Calculated properties

formula & case & method & remark & result \\
\hline
H-terminated Si(100)-(2×1) (one H per dimer atom) & band of the Hf-O stretch of O bonded to C and Hf (mixed with the O-C stretch of CH3 bonded to O; 2 modes per cell) at the reacting site after the step Si-H* + Hf(OMe)4 → Si-Hf(OMe)3* + MeOH, 1.2 nm² cell & PBEsol & not checked against measurements; the product may have lower forms; rough, from few k-points & absolute IR intensity A per cell (E ∥ surface, both directions summed) 72 km/mol \\
Co_3 on hydroxylated monoclinic HfO2(-111) (2.3 terminal, 2.3 bridging OH per nm²) & lowest form found, unreacted with the surface & r2SCAN+rVV10 & this method missed its lab check; rests on an intact structure that is metastable against reacting with the surface & binding energy per atom relative to isolated adatoms (positive = bound) 0.78 eV; reaction energy for cluster(N) → cluster(N−1) + isolated adatom, all adsorbed 1.18 eV; E_b/n relative to isolated gas-phase atoms (positive = bound) 2.89 eV \\
Si-Si bond cleavage in Si(OH)3-SiH(SiH3)2 (a cluster model of silicon) by HF in aqueous solution & 3 further explicit waters, etchant at 1 mol/L, associative path & r2SCAN-D4/SMD//B3LYP-D4 & this method missed its lab check; the change with temperature is unreliable & log10 of the Eyring rate constant per bond (s⁻¹) at 80 °C and 1 M etchant 2.8 \\
gas-phase abstraction Rh(EtCp)(CO)2 + H → Rh(cyclo[C(CHCH3)CHCHCHCH])(CO)2 + H2 & - & transition-state theory with Eckart tunneling on ωB97M-V//ωB97X-D3(BJ) & not checked against measurements & log10 of the fraction of collisions leading to reaction at 100 °C (high-pressure limit) -5.5; log10 of the fraction of collisions leading to reaction at 200 °C (high-pressure limit) -4.9; log10 of the fraction of collisions leading to reaction at 300 °C (high-pressure limit) -4.4; log10 of the fraction of collisions leading to reaction at 400 °C (high-pressure limit) -4.1 \\
non-crystalline In–Ga–Zn oxide with [In]:[Ga]:[Zn] = 3:1:1 & O atom (bonded to 2 In and 2 Ga; 2.91 Å from the defect) at interstitial H (charge +1; as a hydroxyl; nearest metals Ga at 2.4 Å, Zn at 2.4 Å, Zn at 2.7 Å, In at 3.0 Å and In at 3.2 Å) & r²SCAN & such values missed their lab check; a learned potential made the glass & electric quadrupole coupling constant C_Q of the O-17 nucleus 2.72 MHz; EFG asymmetry parameter η 0.47 \\
thermal ALD of Cu on Cu(111) from Cu(P(CH3)3)Cp, then O3, then H2 & doses: 10 Pa for 2 s then 100 Pa for 10 s then 100 Pa for 10 s, with 5 s purges & a mean-field microkinetic model on rev-vdW-DF2 (worse than guessing on published processes) & this model missed its lab check; the precursor already loosens a ligand as it lands; the model has no sink for the precursor's carbon, so any that stays limits growth; no sign that the precursor is stable; saturation is unsure, as dense layers rebuild the surface; the precursor may go on decomposing, so the real window may end far lower; the film may be impure & ALD window upper limit (scan range 50–400 °C) 400 °C \\
bare AlN(10-10) & ordered monolayer of the phosphonic acid C7H9O3P (R-PO(OH)2 → RPO3H* + H*, R = benzyl, H* on a surface anion) & optB88-vdW on rev-vdW-DF2 geometries & this kind of calculation missed its lab check; at one density or more, protons moved, so the layer isn't quite the equation's product; at one density or more, the molecules pull a cation off the surface, and may etch it & coverage Γ of lowest E per molecule (tested at 2.59, 3.24 and 4.32) 2.59 molecules/nm² \\
V_O–OH complex near the Si4O5N2/Si(001) interface & 0.3 Å into the amorphous Si4O5N2 from interface 1 & r²SCAN & one site in one model; its depth differs with its charge; this method missed its lab check & O-H bond length, charge state 0 0.965 Å; harmonic ν(O-H) at charge state 0 3686 cm^-1; fundamental O-H stretch frequency (anharmonic), charge state 0 3464 cm^-1; harmonic vibrational frequency of the O-D stretch, charge 0 2683 cm^-1; anharmonic ν(O-D), q = 0 2566 cm^-1 \\